Task: estimate the PBEsol result for monoclinic Mg2Pd2TeSeO12 (C2).
Answer: vt (polycrystal) 3.453 km/s and elastic Debye temperature θD 516.3 K

Q: What does PET-MAD-S 1.6 (machine-learned potential) give for Rb2PdSSe (Cm)?
A: The vt (polycrystal) is 1.912 km/s and the elastic Debye temperature θD is 209.3 K.

Task: estimate the PBEsol result for CaCoNi3O8 (R-3m).
Answer: vt (polycrystal) 3.179 km/s and elastic Debye temperature θD 471.2 K

Q: What does r2SCAN give for rhombohedral TaNi4 (R-3m)?
A: The vt (polycrystal) is 2.391 km/s and the elastic Debye temperature θD is 346.6 K.